Simulation summary

Ni4As3Te2 (R3m), (0001) surface by learned potential, on a structure that it relaxed and DFT didn't -> ΔE_ads of OH (ML potential for both geometry optimisation and energy) 1.42 eV
Pd4As3Te2 (R3m), (0001) surface plane by learned potential, on a structure that it relaxed and DFT didn't -> ΔE_ads of OH (ML potential for both geometry optimisation and energy) 1.25 eV
wurtzite ZnO (P63mc), (10-10) surface by learned potential, on a structure that it relaxed and DFT didn't -> ΔE_ads of OH (ML potential for both geometry optimisation and energy) 2.03 eV